compound	space group	method	result
trigonal BaYbCu<sub>2</sub>P<sub>2</sub>	P-3m1	r2SCAN meta-GGA	Yb-site μ<sub>spin</sub> magnitude (incl. SOC) 0.14 μB
FrGdS4	P4/nbm	r2SCAN+rVV10	Gd-site μ<sub>spin</sub> magnitude (incl. SOC) 6.96 μB
Rb2KPbBr6	P21/c	r2SCAN+rVV10	Pb-site μ<sub>spin</sub> magnitude (incl. SOC) 0.17 μB
KNa2HgF6	R3	r2SCAN meta-GGA	Hg-site μ<sub>spin</sub> magnitude (incl. SOC) 0.28 μB; total spin magnetic moment with spin-orbit coupling 0.97 μB per formula unit
triclinic Eu<sub>2</sub>Cu(SO<sub>4</sub>)<sub>2</sub>(TeO<sub>3</sub>)<sub>2</sub>	P-1	r2SCAN+U	Eu-site μ<sub>spin</sub> magnitude (incl. SOC) 5.96 μB; Cu-site μ<sub>spin</sub> magnitude (incl. SOC) 0.71 μB; total spin magnetic moment with spin-orbit coupling 12.95 μB per formula unit
rhombohedral Ba<sub>2</sub>LuWO<sub>6</sub>	R-3m	r2SCAN+U	W-site μ<sub>spin</sub> magnitude (incl. SOC) 0.41 μB
hexagonal GdAuSn	P6<sub>3</sub>mc	r2SCAN meta-GGA	Gd-site μ<sub>spin</sub> magnitude (incl. SOC) 7.08 μB
orthorhombic Ag<sub>2</sub>Cr<sub>3</sub>TaS<sub>8</sub>	Pmna	r2SCAN meta-GGA	Cr-site μ<sub>spin</sub> magnitude (incl. SOC) 2.79 μB